Simulation summary

We ran LAK with a full core hole on r2SCAN geometries on an O atom (neighbours Ga at 1.83 Å (which has 4 O), Zn at 1.98 Å (4 O), In at 2.08 Å (5 O)) in InGaZnO4 (amorphous, quench rate = 270 K/ps) (defect-free, quenched sample 8, rearranged to a lower form, 1 eV broadening, energy scale calibrated to ZnO's measured peak) (remark: not checked against measurements; a learned potential made the glass) and found that its cross section at the 1st of 3 maxima in the O K-edge NEXAFS spectrum is 1.28 Mb, its O K-edge XAS intensity at the top of peak 2 of 3 (as a cross section) is 0.61 Mb and its σ_abs at the 3rd of 3 O K-edge peaks is 0.55 Mb.
We ran r2SCAN with a full core hole on an O atom (neighbours Ga at 1.88 Å (which has 5 O), In at 2.03 Å (4 O), In at 2.28 Å (6 O), In at 2.31 Å (6 O); 3.87 Å from the defect) at an O vacancy (charge +2; the missing O was bonded to 2 In and 1 Ga; nearest metals Ga at 2.0 Å, In at 2.0 Å, In at 2.5 Å, In at 3.4 Å and In at 3.4 Å) in amorphous In-Ga oxide (In:Ga = 2:1) (1 eV broadening, energy scale calibrated to ZnO's measured peak) (remark: not checked against measurements; a learned potential made the glass) and found that its cross section at the 1st of 4 maxima in the O K-edge NEXAFS spectrum is 0.78 Mb, its O K-edge XAS intensity at the top of peak 2 of 4 (as a cross section) is 0.73 Mb, its σ_abs at the 3rd of 4 O K-edge peaks is 0.93 Mb and its O K-edge XAS intensity at the top of peak 4 of 4 (as a cross section) is 0.64 Mb.